According to PBEsol on HSE06 geometries, the aluminum–hafnium complex (Al_Si–Hf_Si) in β-silicon nitride (charge 0, spin 1/2, about Cs symmetry, nucleus: Si with 4 N at 1.71 to 1.72 Å, 1.72 Å from the atom with the most spin) (remark: the isotropic part lacks core polarization) has an isotropic hyperfine constant a(²⁹Si) of 16.0 MHz and an axial component b of the ²⁹Si hyperfine tensor (A∥ = a + 2b) of 0.38 MHz. At the r2SCAN-D4//ωB97X-D3(BJ) level, the gas-phase reaction Ta(CH3O)4(OH) + H2O → Ta(CH3O)3(OH)2 + CH3OH (remark: the same calculation in ωB97M-V missed its lab check on transition metals' reaction enthalpies) shows an enthalpy change from reactants to products at 298 K of 10.4 kJ/mol. According to r2SCAN+rVV10, substitutional antimony on the lead site in clausthalite (lead selenide) has a Bader charge of the Sb atom in charge state +1 of 1.02 e. At the r2SCAN+rVV10 level, a parallel bilayer of GaSe-type AlSe on ZrS2 in AbC AbbA stacking (sites lettered from the bottom, anions in capitals, strained to a common lattice) (remark: not checked against measurements) shows a VBM relative to the vacuum level above (at 0.28 of the way from Γ to K) of -6.040 eV, a layer 1 contribution to the VBM (layers counted from the bottom) of 10 %, a layer 2 contribution to the VBM (layers counted from the bottom) of 90 %, a conduction band minimum at M relative to the top vacuum level of -5.157 eV, a layer 1 contribution to the CBM (layers counted from the bottom) of 99 % and a layer 2 contribution to the CBM (layers counted from the bottom) of 1 %. At the optB88-vdW//rev-vdW-DF2 level, SiHCl2 adsorbed on the O-precovered (12.9 nm⁻²), Si-terminated (112) surface of tetragonal WSi2 (1.24 nm² cell) (remark: the same calculation in rev-vdW-DF2 missed its lab check on clean surfaces; the surface itself rearranges; an adsorbed state may be short-lived; may include a further rebuilding of the surface) shows a change in adsorption energy relative to the clean surface (positive = weaker binding) of 0.54 eV. At the r2SCAN+rVV10 level, the reaction Zr-O + H2 → Zr-H + H-O of one molecule with one Zr-O bond in a-Zr2Al2O7 (at one 2 Å bond picked for a low product, with the attacked Zr bonded to 6 O, and the leaving O to 3 Zr at angles of 103° and 126° to the bond) (remark: this method missed its lab check on reaction energies; a learned potential made the glass; other bonds change too; the search is unsure in glasses with a metal; the attacked bond doesn't fully break) shows a ΔE_rxn (vs. free molecule + empty glass, negative = favourable) of 0.53 eV. At the harmonic transition-state theory on RPBE//rev-vdW-DF2 level, SiICH3* → CH3* + SiI* on HfSi(210) (Si-term., b < c < a) shows a log10 of the rate constant of the forward reaction in s⁻¹ at 200 °C of -3.7, a log10 of the rate constant of the forward reaction in s⁻¹ at 300 °C of -0.8, a log10 of the rate constant of the forward reaction in s⁻¹ at 400 °C of 1.3 and a log₁₀(k_−1/s⁻¹), reverse step, per site with θ = 1 for each reacting adsorbate, T = 300 °C of 8.1. At the r2SCAN+rVV10 level, an O atom (in C4H12O4Ti; bonded to C and Ti; O-C 1.40 Å, O-Ti 1.81 Å; one of 2 alike) of reacted Ti(OMe)4 (turned into C4H12ClO4Ti (with Cl from the slab, on Si)) on Cl-terminated Si(100)-(2×1) (one Cl per dimer atom) (coverage 0.85 per nm²) (remark: other products may be lower) shows a vertical offset Δz from the highest non-H atom of the pre-adsorption surface of 1.8 angstrom. According to r2SCAN meta-GGA, the molybdenum–hydrogen complex (Mo_W–H_i) in 2H-tungsten disulfide (2H polytype, at the measured lattice, charge -1, atom: S with 2 W at 2.39 to 2.41 Å and 1 Mo at 2.41 Å, 2.4 Å from the defect) has a QTAIM atomic charge of S in the ground state of -0.69 e and a Δq_Bader(S) relative to the pristine bulk of -0.01 e. At the r2SCAN+rVV10//rev-vdW-DF2 level, the reaction Ru(acac)3* + H* → Ru(acac)2* + Hacac* on Al-terminated RuAl(100) precovered with 11.2 H per nm² (1.61 nm² cell, Hacac: acetylacetone (enol), acac: acetylacetonate) (remark: the same calculation in rev-vdW-DF2 missed its lab check on clean surfaces' barriers; the barrier may be far too high, as the path may not begin at the reactant's lowest pose; a lower path, on which other bonds change too, may exist; only an estimate, as no saddle converged) shows an activation energy relative to the separately adsorbed reactants of 2.49 eV. At the RPBE//rev-vdW-DF2 level, H transfer from adsorbed CH3CHCH to the Ni/Si-terminated NiSi(010) surface (unit cell with b < a < c) to give CH3CCH* and H* (remark: not checked against measurements) shows an energy of reaction with all species adsorbed separately of -0.14 eV. At the r2SCAN molecular dynamics level, the recoil ejection of Mo from the surface of clean Mo(100) (kick 25° from the outward normal at a random open azimuth to the Mo atom, which has 9 Mo-Mo bonds to the surface and is outermost, 0.79 nm² cell at 0 K, one trajectory after a recoil of 8.699 eV) shows a kinetic energy of Mo along the surface normal at t = 14.05 fs of 6.02 eV, a kinetic energy of Mo along the surface normal at t = 30.96 fs of 4.75 eV, a kinetic energy of Mo along the surface normal at t = 46.84 fs of 3.79 eV, a kinetic energy of Mo along the surface normal at t = 67.02 fs of 2.85 eV, a kinetic energy of Mo along the surface normal at t = 88.89 fs of 2.12 eV and a kinetic energy of Mo along the surface normal at t = 115.78 fs of 1.47 eV. According to HSE06 hybrid DFT, nitrogen substituting for oxygen near the interface of amorphous HfO2 on amorphous InGaZn4O7 (6.5 Å into the amorphous InGaZn4O7 from interface 2, at a site bonded to 1 Ga + 1 In + 2 Zn) (remark: one site in one model; this method missed its lab check) has a Fermi-contact term A_iso for N-14, atom of highest spin density, q = 0 of 26.2 MHz. According to HSE06 hybrid DFT, N on Se's site next to P on Se's site in 2H-WSe2 in P63/mmc (2H polytype, at the measured lattice, charge 0, C1 symmetry, local vibrational mode: the 3rd highest of 7) has a mode frequency (harmonic) of 569 cm⁻¹. At the HISS level, the hydrogen interstitial in cuprite (cuprous oxide) (net spin 0 μB at charge +1 and 1 μB at charge 0, in a metastable form at charge +1) shows a ΔQ (+1/0) of 1.45 amu^½ Å and a maximum atomic displacement between charge states +1 and 0 of 0.26 angstrom. At the r2SCAN meta-GGA level, a Zn atom (bonded to 4 O; to 5 O without the defect; 1.96 Å from the defect) at an O vacancy holding one H (charge -1; as H on metal; the missing O was bonded to 1 In and 3 Zn; nearest metals In at 1.7 Å, Zn at 1.9 Å, Zn at 2.0 Å, Zn at 2.2 Å and Zn at 3.1 Å) in amorphous In-Zn-O with In:Zn = 1:3 (remark: not checked against measurements; a learned potential made the glass; it may ionize in a larger cell; metals trap two of the electrons, and in HSE06 such forms are almost never as stable as charge +1; without the cell's charged background, about 0.2 eV higher per unit of positive charge; with the core hole its sign may differ) shows a Zn 1s BE shift (initial state only) vs. mean Zn BE of the defect-free film of 0.52 eV and an initial-state zinc 1s core-electron binding energy minus that of the same atom without the defect of 0.51 eV. At the rev-vdW-DF2//r2SCAN+rVV10 level, the etch step *TiCl + HCl(g) → *TiCl-Cl + H (on 1 O) (HCl splitting its H-Cl bond; once the site has reacted with 1 HCl) on tetragonal SrTiO3(001) (clean, TiO2-terminated) (1.21 nm² cell) (remark: not checked against measurements; other bonds change too; the product isn't quite the equation's) shows a reaction energy referenced to the separated reactants of -1.49 eV. According to r2SCAN meta-GGA, an O atom (bonded to 1 In and 3 Ga; 2.93 Å from the defect) at interstitial H (charge -1; as H on metal; nearest metals Ga at 1.7 Å, In at 2.2 Å, Ga at 2.8 Å, Zn at 2.9 Å and In at 3.0 Å) in amorphous In-Ga-Zn oxide (In:Ga:Zn = 2:3:1) (remark: not checked against measurements; a learned potential made the glass; usually not the lowest form at this charge; includes a lasting rearrangement of the glass; without the cell's charged background, about 0.2 eV higher per unit of positive charge; with the core hole its sign may differ) has an O 1s BE shift (initial state only) vs. mean O BE of the defect-free film of 0.32 eV and an initial-state oxygen 1s core-electron binding energy minus that of the same atom without the defect of 0.11 eV. At the LAK with a full core hole on r2SCAN geometries level, an O atom (neighbours Ga at 1.83 Å (which has 4 O), Zn at 1.88 Å (4 O), Zn at 1.90 Å (5 O)) in amorphous InGaZnO4 of low density (5.53 g/cm³) (defect-free, quenched sample 4, 1 eV broadening, energy scale calibrated to ZnO's measured peak) (remark: such values missed their lab check; a learned potential made the glass) shows an oxygen K-edge XAS onset (0.25 Mb cross-section threshold) of 532.12 eV, an O K-edge XAS centroid (528–548 eV) of 538.87 eV, an energy of the 1st of 2 peaks in the oxygen K-edge X-ray absorption spectrum of 536.1 eV and a position of the 2nd of 2 oxygen K-edge absorption peaks of 543.5 eV. According to transition-state theory on r2SCAN+rVV10 with PBEsol's prefactor, an isolated Nb atom adsorbed at the B-type ledge of Pt(111) (triangular microfacet geometry) (remark: this method missed its lab check on barriers; the adatom is metastable, as it's lower once it enters or rearranges the surface; the slab's magnetism may be an artefact) has a hopping rate per path along the step edge, at its foot, at 25 °C of 44 s⁻¹, a hopping rate per path along the step edge, at its foot, at 100 °C of 6400 s⁻¹, a hopping rate per path along the step edge, at its foot, at 250 °C of 1.8e+06 s⁻¹ and a hopping rate per path along the step edge, at its foot, at 400 °C of 4.2e+07 s⁻¹. According to r2SCAN meta-GGA, an H atom (neighbours Ga at 1.63 Å (which has 3 O), Zn at 1.90 Å (3 O); nearest O at 2.84 and 2.92 Å) at an O vacancy holding one H (charge +1; as H on metal; the missing O was bonded to 1 Ga and 2 Zn; nearest metals Ga at 1.7 Å, Zn at 2.0 Å, Zn at 2.2 Å, Zn at 2.9 Å and Zn at 3.8 Å) in amorphous Ga-Zn-O with Ga:Zn = 1:1 (remark: such values missed their lab check, which had only other elements; a learned potential made the glass) has a ²H quadrupolar coupling constant (C_Q) of 0.066 MHz and an EFG asymmetry parameter η of 0.31. According to HSE06 on r2SCAN geometries, a Zn atom (bonded to 5 O and 1 H; to 5 O without the defect; 1.91 Å from the defect) at interstitial H (charge -1; as H on metal; nearest metals Ga at 1.7 Å, Zn at 1.9 Å, Ga at 2.5 Å, Ga at 2.6 Å and Ga at 3.2 Å) in amorphous oxide with a metal composition of In:Ga:Zn = 1:4:1 (remark: such values missed their lab check; a learned potential made the glass; usually not the lowest form at this charge) has a nuclear quadrupole coupling constant C_Q of ⁶⁷Zn of 9.4 MHz. According to r2SCAN on PBEsol geometries, a-Co50Ti50 (melt-quenched, begun with parallel moments) (remark: some moments ended antiparallel, which may not be the lowest order; this functional tends to overestimate metals' moments; a learned potential made the glass) has an average absolute atomic magnetic moment of 0.33 Bohr magnetons and a maximum atomic magnetic moment magnitude of 1.40 Bohr magnetons. At the harmonic transition-state theory on RPBE//rev-vdW-DF2 level, surface Co(CO)3(NO) splitting into Co(CO)3 and NO, all adsorbed, on Co/Si-terminated CoSi(100) precovered with 3.4 CO per nm² (1.17 nm² cell) (remark: an adsorbed state may be short-lived; it may split as it lands; the barrier may be too high, as the path starts above the reactants' lowest state; may be too fast, as any rise to the separated fragments isn't counted) shows a log10 of the rate constant of the forward reaction in s⁻¹ at 200 °C of 7.9, a log10 of the rate constant of the forward reaction in s⁻¹ at 300 °C of 8.8 and a log10 of the rate constant of the forward reaction in s⁻¹ at 400 °C of 9.4. According to rev-vdW-DF2//r2SCAN+rVV10, Si2H6/fluorinated β-Ga2O3(010) (F_t 2.9 nm⁻², F_br 8.7 nm⁻²) (coverage 0.73 per nm², intact) (remark: not checked against measurements; the surface is metastable, as it has a lower form; at best metastable, as a reacted form is lower in r2SCAN+rVV10) has an adsorbate binding energy E_b (more negative = stronger binding) of -0.77 eV. At the RPBE on r2SCAN+rVV10 geometries level, a wurtzite ZnO(0001) capacitor with short-circuited Ni(111) electrodes (8 cation planes thick, fcc Ni strained to fit the film, abrupt single-domain model) (remark: the same calculation in r2SCAN+rVV10 missed its lab check; a band edge is near the Fermi level in r2SCAN+rVV10, so carriers may spill into the film; includes any change in the interface's bonding) shows a switching-induced shift of the electron injection barrier (P away from minus toward the electrode) of -0.72 eV. At the RPBE//rev-vdW-DF2 level, the reaction CH3CH2CH2* → CH3CH2CH* + H* on Mo/Si-terminated tetragonal MoSi2(110) (remark: not checked against measurements) shows an energy of reaction with all species adsorbed separately of 0.18 eV. According to r2SCAN + T-matrix and Boltzmann transport, substitutional silver on the germanium site in zinc-blende Ge0.5Si0.5 (ordered model, charge -1, no free-carrier scattering, 1e20 defects/cm³) (remark: this method missed its lab check on dopants that give free carriers; rough, as its electronic state depends on the k-points; the real, disordered material conducts heat much less well; sensitive to a small gap between the defect's levels) has a κ_ph at 300 K for a 20 nm phonon-boundary scattering length of 6.89 W m-1 K-1, a κ_ph at 300 K for a 100 nm phonon-boundary scattering length of 12.4 W m-1 K-1 and a κ_ph at 300 K for a 1000 nm phonon-boundary scattering length of 18.3 W m-1 K-1. According to PBEsol on HSE06 geometries, the barium–tungsten complex (Ba_Hf–W_Hf) in monoclinic hafnium oxide in No. 14 (charge +1, spin 1/2, about C1 symmetry, nucleus: Hf with 7 O at 1.97 to 2.62 Å, 2.25 Å from the atom with the most spin) (remark: a lower, rearranged state exists) has a ∫(ρ↑ − ρ↓) dV over the atom's Voronoi cell of -0.010 electrons. At the HSE06 hybrid DFT level, Nb on Ga's site in wurtzite GaN in P63mc (in its lowest form at each charge) (remark: not checked against measurements) shows a minimum principal component of the elastic dipole tensor, charge state +2, Fermi level at the valence band maximum (positive for expansion) of 2.7 eV, a P_2 (principal elastic dipole components ordered P_1 ≤ P_2 ≤ P_3, positive = expansive), q = +2, E_F = E_VBM of 10.8 eV and a largest principal value of the elastic dipole tensor in charge state +2 with the Fermi level at the VBM (positive for lattice expansion) of 10.8 eV. According to PBEsol ΔSCF on r2SCAN+rVV10 geometries, a Ru atom (in C7H9Ru; bonded to 5 C, and to 3 Ru of the surface) of the adsorbed product of the step Ru(EtCp)2 → Ru(EtCp)* + EtCp* on clean Ru(0001) (coverage 0.99 per nm²) (remark: not checked against measurements; the product may have lower forms; less sure for a transition metal in a compound) has a core-level Ru 3d5/2 binding-energy shift (relative to Ru bonded to 10 C in gaseous Ru(EtCp)2, after adding the adsorbate-free surface's work function) of -0.50 eV. According to rev-vdW-DF2, SiH2Cl on Si-terminated TaSi2(10-12) with 7.9 preadsorbed CH3O per nm² (1.53 nm² cell) (remark: the surface itself rearranges; the layer rearranges into a lower form than its reference; the layer has a lower arrangement that the search missed; the search may have missed a lower arrangement of the layer; may include a further rebuilding of the surface) has a shortest adsorbate-surface Si-Si bond length of 2.31 angstrom, a d(Si_ads–Ta_surf), shortest of 2.78 angstrom, a d(H_ads–Ta_surf), shortest of 1.96 angstrom, a longest Si–H bond in the adsorbed species of 1.59 angstrom and a d(Si–Cl) in the adsorbate of 2.15 angstrom.